Compound	Space group	Case	Theory	Remark	Result
ordered Hf0.5Zr0.5O2	#7	nearest-neighbor Si_{Hf}–Ga_{Hf} pair, polar orthorhombic phase, Hf and Zr in alternate (001) planes, charge 0, spin 1/2, about C1 symmetry, nucleus: Zr with 7 O at 2.04 to 2.33 Å, 3.45 Å from the atom with the most spin	DD-PBE0 on HSE06 geometries	a lower, rearranged state exists; the sign means little, as η is near 1	⁹¹Zr quadrupole coupling constant CQ -31.3 MHz
OH-capped Si(111) with 2.6 OH per nm² swapped for Cl (one OH on every top Si before exchange)	-	removal of one surface atom as SiCl(g), in-plane supercell area: 1.15 nm2	RPBE//r²SCAN+rVV10	not checked against measurements; an upper bound	ΔE_removal at the most favorable site found, with any ligands drawn from the surface 4.99 eV
monoclinic ZrO2	P21/c	Y on Zr's site, charge 0, spin 1/2, about C1 symmetry, nucleus: Zr with 7 O at 2.05 to 2.25 Å, 2.17 Å from the atom with the most spin	HSE	a lower, rearranged state exists; the isotropic part is numerically unsure by about 3 MHz; the isotropic part lacks core polarization	isotropic component of the ⁹¹Zr hyperfine tensor 10.9 MHz
HfO2	Pca21	Mg on Hf's site next to Si on Hf's site, charge -3, spin 1/2, about C1 symmetry, nucleus: O with 3 Hf at 2.07 to 2.14 Å, 2.72 Å from the atom with the most spin	r²SCAN on HSE06 geometries	the electron may be partly the host's own; in a test radical the isotropic part was over 25% off the all-electron value	isotropic ¹⁷O HFCC -42.5 MHz; ¹⁷O anisotropic hfi parameter (A∥ − a)/2 -3.87 MHz
Si grain-boundary diffusion in fcc Al along the Σ5 (210)[001] symmetric tilt boundary	-	-	r²SCAN	this method missed its lab check	migration energy of the Si–vacancy pair on Al sites along [001] 0.55 eV; migration energy of the Si–vacancy pair on Al sites along [1-20] 0.62 eV; Si interstitial/interstitialcy migration energy, [001] direction 0.59 eV; Si interstitial/interstitialcy migration energy, [1-20] direction 0.98 eV
germanium-doped wurtzite Zn0.67Mg0.33O (4.17% of the cation sites) with 4.17% compensating cation vacancies	-	zero pressure, single Zn28Mg16Ge2O48 SQS realization, lowest switching path found with all atoms free to move independently, 48 f.u.	r²SCAN+rVV10	not checked against measurements	ΔEsw (switching barrier) 17.2 meV per formula unit
elementary step CH3OH* ⟶ CH2OH* + H* on a Ru(10-15) surface precovered with 4-isopropyltoluene at 0.6 nm⁻²	-	1.69 nm² cell, cymene: p-cymene	harmonic transition-state theory on RPBE//rev-vdW-DF2	the search may have missed a lower arrangement of the layer	log10 of the rate constant of the forward reaction in s⁻¹ at 200 °C 6.4; log10 of the rate constant of the forward reaction in s⁻¹ at 300 °C 7.3; log10 of the rate constant of the forward reaction in s⁻¹ at 400 °C 8.0; log10 of the reverse rate coefficient in s⁻¹ per surface site at 300 °C, for unit coverages of the reacting species 4.2
InGaZnO4	#10	W_{Ga} defect, Ga and Zn ordered in rows, charge +1, spin 1, about Cs symmetry, nucleus: Ga with 5 O at 1.86 to 2.17 Å, 3.36 Å from the atom with the most spin, mean of 2 alike	r²SCAN on HSE06 geometries	the sign means little, as η is near 1	⁶⁹Ga quadrupole coupling constant -13.6 MHz
B/W(100)	-	B coverage 1.2 atoms/nm², lowest-energy site	BEEF-vdW on rescaled rev-vdW-DF2 geometries	the same calculation in rev-vdW-DF2 missed its lab check on pure metals	ΔE_B = E(B*) + (3/2) E(H2, gas) − E(*) − E(BH3, gas) -2.30 eV
zinc-blende InP	F-43m	Mg on In's site next to P on In's site, charge 0, spin 1/2, about C1 symmetry, nucleus: In with 4 P at 2.55 to 2.60 Å, 6.38 Å from the atom with the most spin	PBEsol on HSE06 geometries	rough, as it's sensitive to the k-mesh; the isotropic part lacks core polarization	isotropic hyperfine coupling constant a_iso for ¹¹⁵In 67.4 MHz; ¹¹⁵In dipolar hyperfine coupling T (A∥ = A_iso + 2T) 3.51 MHz
zb-GaN:Li,Si with Li on 8.33% and Si on 16.7% of cation sites	-	σ = 0, single SQS configuration, Ga36Si8Li4N48	GGA-PBEsol	not checked against measurements	energy difference from the wurtzite phase, E − E_wurtzite 49.7 meV per formula unit
F-43m InAs with [Sn_As] = 1.1×10²¹ cm⁻³ (6.25% of As sites)	-	neutral dopants in a periodic supercell, lattice constants fixed at the undoped r2SCAN+rVV10 values, without SOC	HSE06 on r²SCAN geometries	this method missed its lab check	theoretical energy gap change due to doping, between the band edges of host character -0.122 eV